{"formula": "amorphous indium gallium zinc oxide with an atomic ratio of In:Ga:Zn = 1:3:2", "case": "Ga atom (bonded to 4 O; 2.67 Å from the defect) at interstitial H (charge +1; as a hydroxyl; nearest metals Ga at 2.4 Å, Zn at 2.6 Å, Ga at 2.7 Å, Ga at 2.9 Å and Zn at 3.0 Å)", "xc": "r²SCAN", "remark": "such values missed their lab check; a learned potential made the glass", "gallium-71 quadrupolar coupling C_Q [MHz]": 16.1, "quadrupole asymmetry parameter η": 0.08}
{"formula": "reaction Ru(tmm)(CO)3* → Ru(CO)3* + tmm* on Al-terminated RuAl(100) precovered with 16.1 H per nm²", "case": "1.61 nm² cell, tmm: trimethylenemethane", "xc": "RPBE//rev-vdW-DF2", "remark": "DFT didn't follow the whole path; the clean surface's value is doubtful; it binds differently on the clean surface", "ΔE_TS relative to the clean surface (gas-phase reference for both) [eV]": -0.27}